Simulation summary

Crystal; Space group; Functional; Lowest optical phonon at the zone centre (negative if imaginary) [cm⁻¹]; Mean electronic relative permittivity; Long-wavelength refractive index (mean over directions); Birefringence (extraordinary less ordinary index)
scandium orthotantalate (ScTaO4); I41md; r2SCAN meta-GGA; 99.26; 4.778; 2.186; 0.079